First-principles data

wurtzite gallium(III) nitride, Li replacing Ga (LiGa), charge +1, spin 3/2, about Cs symmetry, nucleus: Ga with 4 N at 1.92 to 1.95 Å, 1.95 Å from the atom with the most spin, mean of 4 alike
functional: hybrid DFT (HSE06)
remark: a lower, rearranged state exists; the ground state is unsure; the isotropic part lacks core polarization
principal value of A(⁶⁹Ga) closest to zero: -34.4 MHz
⁶⁹Ga A-tensor eigenvalue of intermediate magnitude: -36.3 MHz
largest-magnitude principal value of the ⁶⁹Ga hyperfine tensor: -36.8 MHz

nickel cluster containing 2 atoms on alpha-cristobalite SiO2(101), single silanol density 4.9 per nm², unreacted with the surface
functional: DFT (PBEsol)
remark: the same calculation in r2SCAN+rVV10 missed its lab check; may include a change of the surface itself; rests on an intact structure that is metastable against reacting with the surface
energy of the heaped or upright form less the flat-lying form: -0.11 eV

isolated neutral S–Ir diatomic system, lowest electronic state found, the interaction energy over the bare nuclei's repulsion
functional: scalar-relativistic r²SCAN
remark: not checked against measurements
V(r)/[Z₁Z₂e²/(4πε₀r)] at a separation of 0.7 Å: 0.0220
V(r)/[Z₁Z₂e²/(4πε₀r)] at a separation of 0.8 Å: 0.0152
V(r)/[Z₁Z₂e²/(4πε₀r)] at a separation of 0.9 Å: 0.0104

the gas-phase dissociative ionization e⁻ + ZrF(NMe2)2 → Zr(NMe2)2 + F⁺ + 2 e⁻
functional: r²SCAN-D4//ωB97X-D3(BJ)
remark: not checked against measurements; a ground state's spin is unsure
reaction threshold energy from thermochemistry at 0 K: 24.47 eV

a-InGaZnO (In:Ga:Zn = 1:1:2), O atom (bonded to 2 In and 2 Zn; 2.90 Å from the defect) at an O vacancy (charge 0; the missing O was bonded to 1 In, 1 Ga and 2 Zn; nearest metals Ga at 1.7 Å, Zn at 1.7 Å, In at 1.8 Å, Zn at 2.3 Å and In at 3.4 Å)
functional: DFT (r2SCAN)
remark: not checked against measurements; a learned potential made the glass; with the core hole its sign may differ
O 1s XPS binding energy shift (initial-state approximation) referenced to the mean of all O sites in the defect-free film: -0.13 eV
defect-induced initial-state shift in the O 1s binding energy of the same atom: 0.17 eV

P in place of one Al atom 4.0 Å below the Al-terminated Al3Ti(110) surface
functional: BEEF-vdW on rescaled rev-vdW-DF2 geometries
remark: the same calculation in rev-vdW-DF2 missed its lab check on pure metals
reaction energy of P-for-Al substitution by PH3 gas, with 3/2 H2(g) and solid Al as by-products: -0.76 eV

V_O defect in the interface region of a-HfO2 on a-InGaZnO4, 4.3 Å into the amorphous HfO2 from interface 1, at a site bonded to 3 Hf
functional: hybrid DFT (HSE06)
remark: one site in one model; one charge is only metastable; a nearby site is lower; a lower state of another sort isn't counted; includes a wider rearrangement of the stack; a charge may be bound only by the small cell; a lower structure may be missing; this method missed its lab check; includes rebonding
1D configuration coordinate offset ΔQ, charge states +2/0: 21.5 amu^½ Å

homogeneous gas reaction TaF5 + SiCl3 → TaF4 + SiCl3F (abstraction route)
functional: PW6B95-D3(BJ)//ωB97X-D3(BJ)
remark: the same calculation in ωB97M-V missed its lab check on transition metals' reaction enthalpies; strong spin-orbit coupling is left out
enthalpy of reaction at 298 K: -60.0 kJ mol⁻¹

NiCl2(10-14) surface, reaction Ni* + 2 Cl* + DME(g) → Ni vacancy + NiCl2(DME)(g) (DME = 1,2-dimethoxyethane) at a top Ni atom (originally bonded to 5 Cl), 1.44 nm² cell
functional: HSE06-D3(BJ)//r²SCAN+rVV10
remark: not checked against measurements
overall reaction energy per removed atom: 1.94 eV

aqueous conversion of [Ni(HO2)3(H2O)3]⁻ (octahedral, triplet, ligand bound by 3 O, protonated at O ×3) to [Ni(HO2)2(H2O2)(OH)(H2O)2]⁻ (octahedral, triplet, ligand bound by 2 O and 1 OH, protonated at O ×3 and coordinated O), balanced by liquid water; ligand, in any protonation state: peroxide
functional: ωB97M-V/SMD//B3LYP-D4 with no outer waters
remark: not checked against measurements
standard Gibbs energy difference (products − reactants) at 25 °C: 2.8 kJ mol⁻¹

P-for-Si substitution at the (113) twin boundary of C54-TiSi2, 1.4 solute atoms per nm², with a the shortest axis and c the longest
functional: DFT (r2SCAN)
remark: not checked against measurements
segregation energy at the most favorable site relative to the corresponding bulk TiSi2 site, negative if segregating: -0.20 eV

process Ti(NH2)Cl3(a) → Ti(HCl)(NH)Cl2(a) at the N/Ti-terminated TiN(100) surface
functional: harmonic transition-state theory on r²SCAN+rVV10//rev-vdW-DF2
remark: the same calculation in rev-vdW-DF2 missed its lab check on barriers
decadic logarithm of the forward rate coefficient in s⁻¹ at 200 °C: -15.0
decadic logarithm of the forward rate coefficient in s⁻¹ at 300 °C: -9.7
decadic logarithm of the forward rate coefficient in s⁻¹ at 400 °C: -5.9
log10 kb(300 °C) in s⁻¹, backward reaction: 10.9

a-InGaZnO (In:Ga:Zn = 2:2:1), O atom (neighbours Ga at 1.80 Å (which has 4 O), Ga at 1.80 Å (4 O); 2.92 Å from the defect) at interstitial H (charge -1; as H on metal; nearest metals Ga at 1.7 Å, Zn at 1.8 Å, Zn at 2.7 Å, Ga at 3.0 Å and Ga at 3.1 Å)
functional: HSE06 ΔSCF on r²SCAN geometries
remark: not checked against measurements; a learned potential made the glass; usually not the lowest form at this charge; without the cell's charged background, about 0.2 eV higher per unit of positive charge
O 1s core-level binding energy shift relative to the O average in the defect-free film: -0.28 eV

the first transition state in the aqueous cleavage of the Si-O bond of Si(OH)3-OAs(OH)2 (a cluster model of arsenic-doped oxide) by HF2⁻, 3 further explicit waters, etchant at 1 mol/L, associative path; at this point: Si-F forms and H transfer
functional: ωB97M-V/SMD//B3LYP-D4
WBI of the Si–O bond to the leaving group: 0.72
central Si atomic charge (IAO): 1.89 e
partial charge on the leaving oxygen from intrinsic atomic orbital analysis: -0.97 e
WBI of the forming Si–F bond: 0.20

gas-phase reaction RuCp2 + SiCl(OSiH3)3 → RuCpCl + Si(OSiH3)3(cyclo[CHCHCHCHCH]), second reactant: a molecular model of a chloride; surface modeled: silica
functional: PBE0-D3(BJ)//ωB97X-D3(BJ)
remark: not checked against measurements; the saddle lies below the separated products
enthalpy of activation at 298 K (singlet pathway, from separated reactants): 211.5 kJ mol⁻¹

initially bare RuAl(110), after adsorbing 1.0 I per nm², 1.00 nm² cell
functional: r²SCAN+rVV10
remark: its electronic state is in doubt; r2SCAN+rVV10's magnetism here may be an artefact
mean net atomic charge (Bader) before modification, surface Ru that gains 1 added I neighbors: -1.82 e
mean net atomic charge (Bader) after modification, surface Ru with 1 added I neighbors: -1.68 e
average backbond length to Al before the modification for surface Ru bound to 1 of the added I (intact backbonds only): 2.578 Å
mean bond distance from surface Ru carrying 1 added I to its back-bonded Al neighbors, intact bonds, after modification: 2.606 Å

Σ43 (335)[1-10] symmetric tilt grain boundary in fcc Al
functional: PBEsol + Landauer transport
remark: the same calculation in r2SCAN missed its lab check
area-specific resistance: 0.295 fΩ m²
R̄: 30.4 %
areal Landauer conductance: 1.032 ×10¹⁵ S/m²

wurtzite Al0.75Sc0.25N alloyed with Ga at 25% of the cation sites, stress-free, one quasi-random Al24Sc12Ga12N48 cell, uniform polarization reversal through the layered hexagonal structure
functional: DFT (r2SCAN)
½ΔP on switching, c-axis component: 119.9 μC cm⁻²

non-crystalline In-Ga oxide of metal composition In:Ga = 1:2, O atom (bonded to 2 In and 1 Ga; 2.98 Å from the defect) at interstitial H (charge +1; as a hydroxyl; nearest metals Ga at 2.5 Å, In at 2.6 Å, In at 2.6 Å, In at 2.9 Å and In at 2.9 Å)
functional: LAK on r²SCAN geometries
remark: such values missed their lab check; a learned potential made the glass; includes a lasting rearrangement of the glass
¹⁷O quadrupole coupling constant (C_Q): 5.58 MHz

adsorbate-free Pt(111), one impact of a neutral 14.3 eV Xe atom, incident at 45° from the normal, on a line that passes 0.97 Å from Pt at the top and 1.34 Å from Pt at the top, slab at 0 K, depths below the host's highest atom, negative above it
functional: r²SCAN molecular dynamics
remark: one trajectory, not a mean
projectile kinetic energy at 1.3 fs: 14.36 eV
projectile kinetic energy at 16.5 fs: 14.40 eV
projectile kinetic energy at 30.6 fs: 14.42 eV
projectile kinetic energy at 44.7 fs: 14.32 eV
projectile kinetic energy at 59 fs: 13.70 eV
projectile kinetic energy at 73.8 fs: 12.11 eV

full-Heusler InNi2Zr, r2SCAN structure
functional: DFT (PBEsol)
vF (Fermi-surface average): 3.65 ×10⁵ m/s

4H-silicon carbide (space group P63mc), Mo replacing C (MoC), 4H polytype, hexagonal (h) C site, neutral, Mo relaxed off the site, like an interstitial beside a vacancy, 1e20 defects/cm³
functional: PBEsol (partly with r²SCAN force constants) + T-matrix and Boltzmann transport
remark: the same calculation in r2SCAN missed its lab check; from a small supercell, whose images affect the defect strongly
phonon thermal conductivity normal to the c-axis at 300 K: 132 W/(m·K)
lattice thermal conductivity along the c axis at 300 K: 122 W/(m·K)

w-aluminum nitride, Ag replacing Al (AgAl), charge -2, atom: Al with 4 N at 1.80 to 1.91 Å, 3.1 Å from the defect
functional: PBEsol ΔSCF on r²SCAN geometries
remark: such values missed their lab check, which had only other elements
Al 2p core-electron binding energy shift (ΔCEBE) relative to the pristine lattice: -1.17 eV

glassy InGaZnO4, O atom (bonded to 1 In, 1 Ga and 1 Zn; 3.11 Å from the defect) at an O vacancy holding two H (charge +2; as one H on metal and a hydroxyl; the missing O was bonded to 3 In; nearest metals In at 2.0 Å, In at 2.1 Å, In at 2.3 Å, Zn at 3.1 Å and In at 3.2 Å)
functional: DFT (r2SCAN)
remark: such values missed their lab check; a learned potential made the glass
¹⁷O quadrupole coupling constant (C_Q): 4.51 MHz
quadrupolar asymmetry: 0.55

the gas-phase oxidative addition W(CO)5 + SiH2Cl2 → WH(SiHCl2)(CO)5
functional: PW6B95-D3(BJ)//ωB97X-D3(BJ)
remark: the same calculation in ωB97M-V missed its lab check on activation energies
enthalpy of activation at 298 K (singlet pathway, from separated reactants): -28.8 kJ mol⁻¹

Si0.5Ge0.5(100)-2×1 surface with one hydrogen atom bonded to each end of every dimer, reaction Si-H* + SiH2Cl2 → Si-Cl* + SiH3Cl, 1.22 nm² cell
functional: ωB97M-V//r²SCAN+rVV10
remark: not checked against measurements; one random arrangement of the alloy
reaction energy to the adsorbed products, relative to the separated reactants: -0.31 eV
overall reaction energy, separated reactants to separated products: 0.00 eV
desorption energy E_des of the gas-phase product: 0.31 eV

gas-phase oxidative addition Rh(MeCp) + HI → RhH(MeCp)I
functional: ωB97X-D3(BJ)
Hirshfeld atomic charge on rhodium in reactant 1: 0.23 e
reacting I-H bond distance in reactant 2: 1.61 Å
MBO of the reacting I–H bond in reactant 2: 0.99
Hirshfeld charge on I in the second reactant: -0.06 e

H-covered Si(001)-2×1, with one P atom in the nearest like top site that isn't bonded to the site, reaction H* + H* → H2(g) (recombinative desorption) at the two atoms of one dimer (Si-H and Si-H), no H on P, 2.36 nm² cell
functional: RPBE//r²SCAN+rVV10
remark: r2SCAN+rVV10 missed its lab check on barriers
reaction barrier: 2.53 eV
activation energy of the reverse reaction starting from the adsorbed products: 0.67 eV

gaseous TiBr3⁺, singlet, cation of: titanium tribromide
functional: ωB97X-D3(BJ)
zero-point energy: 0.095 eV

Ru(0001) (clean surface), inhibitor layer of 1,3-dimethylimidazol-2-ylidene (bound by IMe → C5H7N2* + ½ H2), 1.57 nm² cell
functional: r²SCAN+rVV10
remark: this method missed its lab check on layers' densities and losses
saturation coverage, until sites run out or further molecules gain over 2.0 eV less than the first: 3.8 molecules per nm²

Ga dangling bond with two As and one O back-bond near the Al2O3/Ga-terminated GaAs(001) interface, 0.5 Å into the GaAs from interface 2, the lower cation-terminated (001) face of GaAs against Al2O3, total charge 0, reaction: Ga-H → bare Ga + H on a nearby anion
functional: r²SCAN + transition-state theory with a kT/h prefactor
remark: one path at one site in one model; not checked against measurements
common logarithm of the forward rate coefficient in s⁻¹, with zero-point correction, at 125 °C: -5.3
common logarithm of the forward rate coefficient in s⁻¹, with zero-point correction, at 400 °C: 2.3

a-InGaZnO (In:Ga:Zn = 4:1:1) with one O atom replaced by F, at an O site originally bonded to In at 2.07 Å, In at 2.10 Å, In at 2.23 Å
functional: DFT (r2SCAN)
remark: a learned potential made the glass; not checked against measurements; one site in one model
incorporation energy of ½F2 into the O vacancy (initial charge 0, final charge +1, Fermi energy at the CBM, negative if exothermic): -5.21 eV
incorporation energy of ½F2 into the O vacancy (initial charge +2, final charge +1, Fermi energy at the CBM, negative if exothermic): -4.31 eV